Computed values

| compound | space group | method | result |
|---|---|---|---|
| C₁₈H₁₃Br₂Cl | C2, #5 | r2SCAN+rVV10 | ⟨q_Bader⟩(C) -0.02 e; ⟨q_Bader⟩(H) 0.07 e; ⟨q_Bader⟩(Br) -0.18 e; ⟨q_Bader⟩(Cl) -0.25 e |
| Ni4GeSb | Cmcm | r²SCAN | Vzz(Ge) -10.1 ×10²¹ V/m²; η of the EFG at Ge 0.49; magnitude of e²qQ/h at the Ge site 47.7 MHz; highest Ge NQR frequency 7.79 MHz; Vzz(Sb) 5.20 ×10²¹ V/m²; η of the EFG at Sb 0.06 |